Compound & Space group & Case & Theory & Remark & Result \\
\hline
δ′-Ti2N & I41/amd & Nb substituting for Ti, 12.5% Nb & DFT (LDA) & - & average DOS within approximately ±0.4 eV of the Fermi level 0.503 states/eV per atom \\
HfInAgS$_3$ & Cmcm, no. 63 & - & PET-OMat-S (machine-learned potential) & - & heat of formation -0.90 eV/atom \\
BaMgAuZn & R3m & (11-20) surface, 9.4 Å film & rev-vdW-DF2 & - & WF 3.27 eV \\
CaGe$_2$O$_5$ & P$\bar{1}$, no. 2 & Ir$_{\mathrm{Ge}}$ (site 3 of 3), substitution level 1/8 & AM05 & doubtful & computed largest energy gap near the Fermi level 0.735 eV \\